ordered In0.5Ga0.5BiO3 in R3 by DFT-PBE → mean electron mass 1.68 m_e
ordered Sn0.375Si0.625 in R3m, Sn-site Sb (Sb(Sn)) (site 1 of 3), +1.6% equibiaxial strain parallel to (0001), Sb doping level 8.33% by DFT (r2SCAN) → density of states within about 0.4 eV of the Fermi level 0.113 states/eV per atom